First-principles data

Q: What does ωB97M-V//ωB97X-D3(BJ) give for the gas-phase dissociation SnOI2⁻ → SnI2⁻ + O (remark: not checked against measurements)?
A: The reaction energy for dissociation at 0 K is 3.55 eV.

Q: What does ωB97M-V//ωB97X-D3(BJ) give for the neutral loss of O from rearranged gaseous IrO2I2⁺ yielding the fragment ion IrOI2⁺ (remark: not checked against measurements; a ground state's spin is unsure)?
A: The reaction energy for dissociation at 0 K is 3.58 eV.

Q: What does ωB97M-V//ωB97X-D3(BJ) give for the gas-phase dissociation InMe2(NH2)⁻ → InMe2 + NH2⁻ (remark: not checked against measurements)?
A: The reaction energy for dissociation at 0 K is 2.80 eV.

Q: What does ωB97M-V//ωB97X-D3(BJ) give for the unimolecular decomposition of the isolated (CF3)2CHOH cation to CF3CHCF3 + OH⁺ (parent molecule: hexafluoroisopropanol) (remark: not checked against measurements)?
A: The reaction energy for dissociation at 0 K is 5.72 eV.

Task: estimate the ωB97M-V//ωB97X-D3(BJ) result for removal of one neutral bromine atom from WCl2Br3⁺ in vacuum to leave WCl2Br2⁺ (remark: not checked against measurements; far from the other functionals).
Answer: reaction energy for dissociation at 0 K 1.38 eV

Task: estimate the ωB97M-V//ωB97X-D3(BJ) result for the gas-phase dissociation GaCl2(OiPr)⁺ → GaCl(OiPr)⁺ + Cl (remark: not checked against measurements; the ion is at best metastable).
Answer: reaction energy for dissociation at 0 K 2.01 eV

Q: What does ωB97M-V//ωB97X-D3(BJ) give for the gas-phase dissociation RuI(CO)4⁻ → Ru(CO)4⁻ + I (remark: not checked against measurements)?
A: The reaction energy for dissociation at 0 K is 2.93 eV.

Task: estimate the ωB97M-V//ωB97X-D3(BJ) result for the gas-phase fragmentation of the loose ion–neutral complex CHFClBr⁻ to H⁻ + CFClBr (remark: not checked against measurements).
Answer: reaction energy for dissociation at 0 K 4.39 eV